| Formula | Symmetry | System | Functional | Remark | E_f [eV per atom] |
|---|---|---|---|---|---|
| Rb4Mn3O6 | P-1, #2 | - | PBE+U | - | -1.77 |
| ordered Sn0.6Ge0.4 | P4/mbm, #127 | - | PBE | - | 0.17 |
| InGa3AlP5 | R3m, #160 | - | PBEsol | - | -0.38 |
| Tl2SnPbI6 | P4/mmm, #123 | - | rSCAN | doubtful: it includes the strain energy of another functional's geometry | -0.68 |
| ordered InSe0.5S0.5 | P-6m2, #187 | - | PBE+D3(BJ) | - | -0.54 |
| Si3GeSn2 | Imm2, #44 | - | PBEsol | - | 0.11 |
| ordered WS0.5Se1.5 | P3m1, #156 | - | PET-MAD-S 1.6 (machine-learned potential) | doubtful: it includes the strain energy of another functional's geometry | -0.67 |
| A15 Mo3Pt | Pm-3n | - | optB88-vdW | doubtful: it includes the strain energy of another functional's geometry | -0.08 |
| Cd5HgTe6 | C2/m, #12 | - | PBE | - | -0.25 |
| ordered In0.5Ga0.5Sb | P3m1, #156 | - | PBE | - | -0.11 |
| FeCo2PtB4 | Pm, #6 | - | PET-OMat-S (machine-learned potential) | - | -0.23 |
| GeAs2S2Te2 | R-3m, #166 | - | rev-vdW-DF2 | - | -0.07 |
| ordered Cd0.5Zn0.5O | Cmmm, #65 | - | MACE-MPA-0 (machine-learned potential) | - | -1.32 |
| NbWMoC3 | P-6m2 | P-6m2 order with 14% unlike pairs | PBEsol | - | -0.23 |
| HfMoN2 | P-3m1, #164 | - | PBE | doubtful: it includes the strain energy of another functional's geometry | -0.85 |
| CoPtNi2Si4 | Pm, #6 | - | r2SCAN | doubtful: it includes the strain energy of another functional's geometry | -0.52 |
| AlBNAs | P3m1 | - | revTPSS | doubtful: it includes the strain energy of another functional's geometry | -0.28 |
| ordered Ge0.5Si0.5N | P-6m2, #187 | - | optB88-vdW | doubtful: it includes the strain energy of another functional's geometry | 0.20 |
| Zr3O | R32, #155 | - | PBE | - | -1.40 |
| Ba2ZrTiO6 | Fm-3m, #225 | - | PBE | - | -3.19 |
| AuIn3Sn4 | C2/m | - | r2SCAN | doubtful: it includes the strain energy of another functional's geometry | 0.08 |
| CsLuS2 | R-3m | - | vdW-DF | - | -2.19 |
| PtNiSi | F-43m, #216 | - | rSCAN | doubtful: it includes the strain energy of another functional's geometry | -0.15 |
| MgSc2Si2 | P4mm | - | PBE | - | -0.05 |
| Y2Pt2SiTe | R3m, #160 | - | PBEsol | - | -1.09 |
| Sc5PtSb3 | P63/mcm, #193 | - | LAK | doubtful: it includes the strain energy of another functional's geometry | -0.90 |
| W4Se5Te3 | Cm | - | r²SCAN+rVV10 | doubtful: it includes the strain energy of another functional's geometry | -0.38 |
| BeHgZn6S8 | P3m1, #156 | - | PET-MAD-S 1.6 (machine-learned potential) | - | -0.91 |
| In2AlSb3 | P-3m1, #164 | - | PBE | - | 0.03 |
| ordered ZnS0.8Se0.2 | R3m, #160 | - | PBEsol | - | -0.78 |
| AgCuSn8 | C222, #21 | - | PBEsol | - | 0.01 |
| GaYO3 | R-3c, #167 | - | r2SCAN | doubtful: it includes the strain energy of another functional's geometry | -2.98 |